Simulation summary

formula; case; method; remark; segregation energy from a substitutional site in bulk NiAl (negative if bound) (most stable site) [eV]
P substituting for Al at the Σ5 (210)[001] symmetric tilt grain boundary in NiAl with the CsCl structure; solute coverage of one atom per 0.73 nm²; r²SCAN; not checked against measurements; -1.06